First-principles data

BaS (R3m) / rSCAN / calculated bandgap energy: 2.62 eV [expt.: BaS (Fm-3m): band gap 3.78 eV]
LiTaTe2 (P63/mmc) / PBEsol / harmonic mean of the directional hole effective masses: 0.898 mₑ / Voigt–Reuss–Hill shear modulus: 36.91 GPa / Hill-averaged Young's modulus: 91.03 GPa / elastic stiffness coefficient c11: 119.6 GPa / elastic stiffness coefficient c12: 29.16 GPa
D022 niobium trialuminide, -0.5% uniaxial strain along [100] / MS-B86bl / cell volume per atom: 15.9 Å³/atom
AgCs5O2Te (P4/mmm) / PET-OMat-S (machine-learned potential) (remark: without LO-TO splitting) / highest-frequency Γ mode without LO–TO splitting: 484 cm^-1
copper aluminum telluride (CuAlTe2) (I-42d), -1.5% biaxial strain in the (100) plane / MACE-MPA-0+D3(BJ) (machine-learned potential) / strain energy Es: 2.504 meV atom⁻¹ / mean in-plane normal stress in the tension-positive convention: -0.999 GPa
Al4SrBaS4Se4 (C222), at 2 GPa / PBEsol+D3 / cell volume per atom: 23.8 Å³/atom
Pt3Si2 (Cmcm) / HISS / calculated bandgap energy: 0.00 eV
Hg3CdH4Br4 (P1) / LDA / electron effective mass: 0.42 mₑ